Simulation summary

According to r2SCAN, Zn7P10 [Fdd2] has a maximum e33 over all directions of 0.51 C/m², a maximum d33 over all directions of 7.2 pC/N, a maximum shear piezoelectric coefficient d of 8.0 pC/N, an abs(dh) of 3.5 pC/N, a maximum longitudinal piezoelectric voltage coefficient of 45.2 mV m/N and a (k_t²)_max of 1.6 %.
According to r2SCAN, Zr2RuPtBi2 [I-42d] has a maximum e33 over all directions of 0.77 C/m², a maximum d33 over all directions of 7.2 pC/N, a maximum shear piezoelectric coefficient d of 15.6 pC/N, an abs(dh) of 0.0 pC/N, a maximum longitudinal piezoelectric voltage coefficient of 28.9 mV m/N and a (k_t²)_max of 1.2 %.